First-principles data

HSE06-D3(BJ) run on OH-terminated amorphous SiO2 (4.1 OH nm⁻²), band of the bend of OH bonded to Si (mixed with the Si-O stretch of OH bonded to Si; motion of the slab's own bonds; the 3rd highest in wavenumber of 3 such; 3 modes per cell), 1.5 nm² supercell (remark: not checked against measurements; one small patch, and a learned potential made the glass; less sure, as it couples to atoms that were held) finished: infrared intensity (per cell, field normal to the surface) = 120 km/mol
r2SCAN run on 4H-SiC, C–Cl complex (C(i)–Cl(C)), at the h site of C, total magnetic moment 0 μ_B for q = +1 and 1 μ_B for q = 0, metastable configuration for q = +1 (remark: it has rearranged away from the named sites; such values missed their lab check) finished: emission width at 0 K (hole capture at charge 0) = 0.42 eV
r2SCAN+rVV10 run on previously adsorbate-free (110) face of rutile-structure TiO2 loaded with 7.8 HBr per square nanometer, surface unit cell of 1.15 nm² (remark: a rebuilt layer, which a real surface needn't reach; sensitive to the slab's thickness) finished: mean Bader charge after the modification (surface O bonded to 1 H of the added atoms) = -1.21 e
r2SCAN run on an extra F atom in amorphous Cu50Ta50, in one cell, at the highest saddle of the easiest endless path, with nearby atoms Cu 2.04, Ta 2.07, Ta 2.17, Cu 2.25 Å away, without zero-point energy (remark: not checked against measurements; for H in metallic glasses such barriers are mostly above the measured ones; a learned potential made the glass) finished: activation energy of permeation (per atom, from F2 gas) = -1.04 eV, activation energy of diffusion = 1.75 eV
ωB97M-V/C-PCM//B3LYP-D4 run on the aqueous cleavage of the Si-O bond of Si(CH2Cl)(CH3)2-OSiH3 (a cluster model of a silylated oxide or low-k film) by OH⁻, 3 further explicit waters, etchant at 1 mol/L, associative path (remark: this method missed its lab check) finished: Gibbs energy of the reactant complex relative to the separated reactants (25 °C) = 40.2 kJ/mol, Gibbs energy of the first transition state relative to the separated reactants (Si-O forms, 25 °C) = 60.8 kJ/mol, Gibbs energy of the intermediate relative to the separated reactants (adduct, 25 °C) = 47.5 kJ/mol, Gibbs energy of the second transition state relative to the separated reactants (Si-O breaks, 25 °C) = 55.8 kJ/mol, Gibbs energy of the product complex relative to the separated reactants (25 °C) = -0.9 kJ/mol
r2SCAN run on amorphous Ga-Zn oxide (Ga:Zn = 1:1), Ga atom (bonded to 4 O; 3.27 Å from the defect) at interstitial H (charge -1; as a hydroxyl; nearest metals Zn at 2.5 Å, Zn at 2.6 Å, Zn at 3.0 Å, Ga at 3.0 Å and Zn at 3.2 Å) (remark: such values missed their lab check; a learned potential made the glass; metals trap two of the electrons) finished: quadrupole coupling C_Q of ⁷¹Ga = 26.5 MHz, field-gradient asymmetry η = 0.26
HSE06 run on cubic BN, H–vacancy complex (H(i)–V(B)), charge -1, spin 1/2, about Cs symmetry, nucleus: B with 4 N at 1.49 to 1.60 Å, 3.06 Å from the atom with the most spin, mean of 2 alike (remark: in a test radical the isotropic part was over 25% off the all-electron value) finished: principal ¹¹B hyperfine value (smallest in size) = -1.82 MHz, principal ¹¹B hyperfine value (middle in size) = -3.42 MHz, principal ¹¹B hyperfine value (largest in size) = -4.01 MHz, core-polarization part of the isotropic ¹¹B hyperfine coupling = 0.32 MHz
r2SCAN on HSE06 geometries run on MgO (space group Fm-3m), B on Mg's site next to Na on Mg's site, charge -1, spin 1/2, about Cs symmetry, nucleus: Mg with 6 O at 2.05 to 2.13 Å and 1 B at 2.53 Å, 2.53 Å from the atom with the most spin, mean of 2 alike (remark: the isotropic part lacks core polarization) finished: isotropic ²⁵Mg hyperfine coupling a = -4.47 MHz, axial ²⁵Mg hyperfine coupling b (A∥ = a + 2b) = -0.12 MHz
PBEsol run on Cr adatom on Cu(100) (remark: the same calculation in r2SCAN+rVV10 missed its lab check on metal adatoms) finished: adsorption energy from the free atom (negative if bound) = -2.674 eV
rev-vdW-DF2 run on bare β-Si3N4(0001), band of the N-C stretch of CH2 bonded to C and N (the 4th highest in wavenumber of 4 such; one mode per cell) at the reacting site after the step Hf(NEtMe)4 → Hf(NEtMe)3* + NEtMe*, 1.5 nm² cell (remark: such values missed their lab check in r2SCAN+rVV10; the product may have lower forms) finished: harmonic wavenumber = 802 cm-1
ωB97X-D3(BJ) run on gaseous SiF(OCH3)3 finished: dipole moment = 0.27 D
r2SCAN run on amorphous In-Zn oxide (In:Zn = 2:1), Zn atom (bonded to 5 O; 2.79 Å from the defect) at interstitial H (charge -1; as a hydroxyl; nearest metals In at 2.4 Å, In at 2.7 Å, In at 2.7 Å, In at 2.8 Å and Zn at 2.8 Å) (remark: such values missed their lab check; a learned potential made the glass; the structure isn't a minimum in HSE06; it may ionize in a larger cell; metals trap two of the electrons, and in HSE06 such forms are almost never as stable as charge +1) finished: quadrupole coupling C_Q of ⁶⁷Zn = 12.5 MHz, field-gradient asymmetry η = 0.55
RPBE run on substitutional Mn on Ru sites at the RuAl(110)/3C-SiC(111) interface (Si-terminated SiC), Γ = 1/1.64 atoms/nm², 13:20 interface supercell, twisted by 16.1°, SiC lattice strained 0.8% and -1.3% (remark: the same calculation in r2SCAN missed its lab check; an idealized interface, with no sites tried inside the SiC) finished: Rice-Wang change in the work of separation per solute atom (negative if embrittling) (solute on the RuAl fracture surface) = -0.25 eV
PBEsol run on isolated Au adatom at the A step of stepped Zn(0001) (square microfacet) (remark: the same calculation in r2SCAN+rVV10 missed its lab check on metal adatoms) finished: adsorption energy at the step's foot, from the free atom (negative if bound) = -3.828 eV
ωB97M-V/SMD//B3LYP-D4 run on intermediate in the aqueous cleavage of the In-N bond of InF2(H2O)-NHIn(OH)2(H2O) (a cluster model of InN) by HF with H3O⁺, 3 further explicit waters, etchant at 1 mol/L, its parts already together, a path on which the metal first binds the new group; at this point: with the bond whole and a new group other than water on the metal finished: In-N Wiberg bond order (bond to the leaving group) = 0.46, intrinsic atomic orbital charge on the central In = 1.62 e, intrinsic atomic orbital charge on the leaving N = -0.99 e
TASK run on interstitial C near the polar-face SiO2/4H-SiC interfaces, model 3, 4.9 Å into a-SiO2 from interface 1 (Si-face 4H-SiC(0001)/SiO2), coordinated by 1 O and 1 Si in charge state +2, by 1 O and 2 Si in charge state -1 (remark: one site in one model; includes a wider rearrangement of the stack; the defect moves or rebonds away from this site; not converged with the cell's size; its depth differs with its charge; the same calculation in HSE06 missed its lab check) finished: effective correlation energy U (charge +1) = -1.15 eV
r2SCAN+rVV10//rev-vdW-DF2 run on reaction 5 MoCl4(g) + 29/3 SiH3N(CH3)2(g) → Mo5Si3(s) + 20/3 SiHCl3(g) + 29/3 CH3NCH2(g) + 16 H2(g) (remark: this method missed its lab check, putting depositions too far uphill) finished: electronic reaction energy = -0.77 eV, reaction free energy with each gas at 1 bar (200 °C) = -12.39 eV, reaction free energy with each gas at 1 bar (300 °C) = -14.38 eV, reaction free energy with each gas at 1 bar (400 °C) = -16.40 eV
ωB97M-V//ωB97X-D3(BJ) run on the reactant complex of the gas-phase oxidative addition Ir(acac)(CO) + PH3 → IrH(acac)(PH2)(CO), singlet; acac: acetylacetonate (remark: not checked against measurements) finished: enthalpy at 298 K relative to the separated reactants = -240.4 kJ/mol
LDA run on GaN (wurtzite), Ca content 16.7% and Zr content 16.7% of cation sites, (0001) film, biaxial strain ε = +2%, one quasi-random cation arrangement in a Ga32Ca8Zr8N48 cell (remark: the same calculation in HSE06 missed its lab check) finished: calculated band gap (counting any defect levels) = 1.39 eV
binary-encounter-Bethe (BEB) theory on G0W0 levels//ωB97X-D3(BJ) run on gaseous ScCl3(OH2), name: aquatrichloroscandium (remark: not checked against measurements) finished: total electron-impact ionization cross section at 12 eV = 0.184 Å², total electron-impact ionization cross section at 15 eV = 2.75 Å², total electron-impact ionization cross section at 20 eV = 6.68 Å², total electron-impact ionization cross section at 30 eV = 11.8 Å², total electron-impact ionization cross section at 50 eV = 15.7 Å², total electron-impact ionization cross section at 70 eV = 16.4 Å²
r2SCAN+rVV10 on rescaled rev-vdW-DF2 geometries run on atomic F on the Si-terminated C49-TiSi2(021) surface, axes a < c < b, 1.2 F atoms/nm², most stable site (remark: the same calculation in rev-vdW-DF2 missed its lab check on pure metals; the real surface would probably be partly covered by its own adatoms) finished: adsorption energy (F taken from gaseous HF minus ½ H2, negative if exothermic) = -1.41 eV
HSE06 on r2SCAN geometries run on amorphous InGaZnO_x (In/Ga/Zn molar ratio 2/1/3), Ga atom (bonded to 4 O at 1.78 to 1.92 Å), quenched, defect-free, sample ID 7 (remark: such values missed their lab check; a learned potential made the glass) finished: quadrupole coupling C_Q of ⁷¹Ga = 19.5 MHz
transition-state theory on rev-vdW-DF2//r2SCAN+rVV10 run on bare wurtzite ZnO(10-10), etch step CH2F2(g) → CH2F (on 1 O and 1 Zn) + F (on 1 Zn), with the surface's Zn-O formed, and Zn-O parted (CH2F2 breaking its C-F bond), 1.34 nm² cell (remark: not checked against measurements) finished: log10 of the rate of crossing the barrier in s⁻¹ (from the gas at 1 Torr, per free site, 25 °C) = -12.9, log10 of the rate of crossing the barrier in s⁻¹ (from the gas at 1 Torr, per free site, 250 °C) = -6.5, log10 of the rate of crossing the barrier in s⁻¹ (from the gas at 1 Torr, per free site, 600 °C) = -2.9, log10 of the rate constant of crossing the barrier in s⁻¹ (from the adsorbed state, 25 °C) = -9.6, log10 of the rate constant of crossing the barrier in s⁻¹ (from the adsorbed state, 250 °C) = 0.1, log10 of the rate constant of crossing the barrier in s⁻¹ (from the adsorbed state, 600 °C) = 5.2
rev-vdW-DF2 run on atomically adsorbed hydrogen on CH3-covered Mo3Si(110) (Si-terminated, initial CH3 coverage 7.4/nm²), 1.35 nm² surface supercell (remark: this method missed its lab check on clean surfaces; the layer rearranges into a lower form than its reference) finished: formation energy (against H2(g)) = -0.25 eV, change in adsorption energy from the clean surface (positive if weaker) = -0.16 eV
r2SCAN on HSE06 geometries run on sapphire (Al2O3), Si–Si complex (Si(Al)–Si(Al)), charge -1, spin 1/2, about C3 symmetry, nucleus: Al with 6 O at 1.84 to 2.01 Å, 4.37 Å from the atom with the most spin, mean of 3 alike (remark: this charge is never the stable one) finished: quadrupole coupling eQVzz/h of ²⁷Al = 2.95 MHz, net spin on the atom (in its Voronoi cell) = 0.003 electrons
r2SCAN+rVV10 run on bare (10-10) surface of GaN, etch step CF3I(g) → CF3 (on 1 Ga) + I (on 1 Ga), where the CF3 is held only through its F, with no bond from its C to the surface (CF3I breaking its C-I bond), 0.99 nm² supercell (remark: a far lower form of the product probably exists; charges from the smooth valence density) finished: total Bader charge of the atoms that came from the gas (with the products adsorbed) = -0.52 e
r2SCAN+rVV10 on rev-vdW-DF2 geometries run on bare RuAl(110) surface, ordered monolayer of the thiol C6H5F9S (R-SH → RS* + ½ H2, R = 1H,1H,2H,2H-perfluorohexyl), molecules packed at 3.19 per nm², 2 to a cell (remark: this kind of calculation missed its lab check; r2SCAN+rVV10's magnetism here may be an artefact; such changes were mostly too negative) finished: change in work function on coating = 0.24 eV
r2SCAN+rVV10 on rescaled rev-vdW-DF2 geometries run on substitutional Br at the Mo site 4.6 Å below the Si-terminated (10-11) surface of hexagonal MoSi2, relaxed Br position: off-site (remark: the same calculation in rev-vdW-DF2 missed its lab check on pure metals; a host atom moved far off its site) finished: substitution energy (Br taken from gaseous HBr minus ½ H2, Mo returned to solid Mo) = 6.51 eV
r2SCAN run on amorphous InGaZnO_x (In/Ga/Zn molar ratio 2/1/1), O atom (bonded to 2 In and 1 Ga; 3.82 Å from the defect) at interstitial H (charge +1; as a hydroxyl; nearest metals Ga at 2.3 Å, In at 2.6 Å, In at 2.8 Å, Ga at 3.1 Å and In at 3.2 Å) (remark: not checked against measurements; a learned potential made the glass; includes a lasting rearrangement of the glass; without the cell's charged background, about 0.2 eV higher per unit of positive charge; with the core hole its sign may differ) finished: initial-state O 1s binding-energy shift (relative to its element's mean in the defect-free film) = 0.14 eV, initial-state O 1s binding-energy shift (relative to the same atom without the defect) = 0.22 eV
HSE06 run on rhombohedral perovskite LaAlO3, Ta-on-La substitution (Ta(La)) finished: distance from the Ta atom to its nearest neighbour, O (charge +2) = 2.00 Å, displacement of the Ta atom from the lattice site (charge +2) = 0.59 Å, distance from the Ta atom to its nearest neighbour, O (charge +1) = 2.07 Å, displacement of the Ta atom from the lattice site (charge +1) = 0.83 Å, distance from the Ta atom to its nearest neighbour, O (charge 0) = 2.09 Å, displacement of the Ta atom from the lattice site (charge 0) = 0.81 Å
rev-vdW-DF2 on r2SCAN+rVV10 geometries run on amorphous GeSe2, reaction Ge-Se + HBr → Ge-Br + H-Se of one molecule with one Ge-Se bond, at one 2.39 Å bond picked for a low transition state, with the attacked Ge bonded to 4 Se, and the leaving Se to 2 Ge at an angle of 103° to the bond (remark: not checked against measurements; a learned potential made the glass; counted from a lower form of the glass) finished: energy of the molecule beside the bond before it reacts (relative to the free gas and the empty glass) = -0.35 eV
r2SCAN (VASP) run on AlN (space group F-43m), interstitial Li at the intrinsic stacking fault on (111), charge +1 (remark: not checked against measurements; uncertain by about 0.02 eV from the potential step across the fault) finished: segregation energy (on the lowest site in the fault, negative if bound, from the side of the polar fault on which the guest's energy is lower) = 0.508 eV, segregation energy (on the lowest site near the fault, negative if bound, from the side of the polar fault on which the guest's energy is lower) = 0.001 eV